Computed values

When La2Sn2O7 (Fd-3m) is measured, the band gap is 4.3 eV (pyrochlore). hybrid DFT (HSE06) gives lanthanum stannate (Fd-3m) a calculated least direct gap of 4.40 eV.
r2SCAN+rVV10 gives manganese gallium selenide (Mn<sub>2</sub>Ga<sub>2</sub>Se<sub>5</sub>) (P-3m1) an exfoliation energy of 16.3 meV/Å² and an exfoliation energy without the dispersion term of 2.89 meV/Å².